compound	symmetry	case	functional	elastic-constant Debye temperature TD [K]
Sc2NiPd	P4/mmm	(1,1) superlattice	PBEsol	351.8
ordered Mg0.5Zn0.25Cd0.25S0.25Se0.75	Cm	(1,1) superlattice	PET-OMAD-S (machine-learned potential)	228.0
ordered Hf0.5Ti0.5Cr2	Pmma	(2,2) superlattice	PBEsol	401.6
PdAu2Se	Cmcm	-	PET-OMAD-S (machine-learned potential)	123.6
ordered Sr0.5Ca0.5IrO3	Amm2	(1,1) superlattice	SevenNet-l3i5 (machine-learned potential)	393.9
BaLiCuO2	Imma	1 + 1 superlattice	MACE-MPA-0 (machine-learned potential)	277.4
ordered Sn0.5Ge0.5S2	I-4	(1,1) superlattice	MACE-MPA-0 (machine-learned potential)	202.3
PtAuAl	Cmmm	1 + 1 superlattice	HSE06	218.3
ordered Sr0.5Ca0.5Ir	Pmc2_1	-	PET-OMAD-S (machine-learned potential)	195.6
ZrTl3Cd3	R-3m	(1,1) superlattice	PET-MAD-S 1.6 (machine-learned potential)	178.0
Ag2CuNi	Cmmm	(1,1) superlattice	PET-OMat-S (machine-learned potential)	268.9
ordered CuAl0.5Ga0.5Te2	I-4	(1,1) superlattice	PET-MAD-S 1.6 (machine-learned potential)	225.8
TaCuNiPd	P21/m	1 + 1 superlattice	PET-OMat-S (machine-learned potential)	319.9
ordered Hf0.5Ti0.5CoB3	Amm2	(1,1) superlattice	PET-OMat-S (machine-learned potential)	790.5
TaCoNiAl	F-43m	(1,1) superlattice	EAM (force field)	213.4
CrMoP2	P-6m2	(2,2) superlattice	HSE06	706.5
HfTi2AlN	Cmcm	-	PET-OMat-S (machine-learned potential)	493.4
Cr3Mo3Ge2	R-3	(2,2) superlattice	PBEsol	527.0
Pd2NiPtSi2	P-4m2	1 + 1 superlattice	MACE-MPA-0 (machine-learned potential)	284.9
MoWAl10	P321	2 + 2 superlattice	HSE06	619.6
Co2HfSiGe	I4mm	(1,1) superlattice	MACE-MPA-0 (machine-learned potential)	402.8
EuLiTeH	P4/nmm	-	r2SCAN	253.6
Fe3Co3Pt2	Pmm2	(1,1) superlattice	PET-OMat-S (machine-learned potential)	421.3
Sr2LiCuP2	Pmm2	1 + 1 superlattice	HSE12	373.8
LaCePt8	P4/nmm	(2,2) superlattice	PBEsol	164.3
CaLaCu2Ge4	Amm2	-	PET-OMat-S (machine-learned potential)	291.1
GdDyH6	P-6m2	(1,1) superlattice	MACE-MPA-0 (machine-learned potential)	464.9
Al6N3P2As	Pm	-	SevenNet-0 (machine-learned potential)	470.9
NbVC2	Pmmn	(2,2) superlattice	PBEsol	843.7
ZnHgAs2P2	C2	1 + 1 superlattice	PET-OMAD-S (machine-learned potential)	236.4
La2NiPtGe4	Amm2	(1,1) superlattice	SevenNet-l3i5 (machine-learned potential)	223.9
ordered Si0.5Sn0.25Ge0.25	P-4m2	(2,2) superlattice	GFN1-xTB (tight binding)	306.6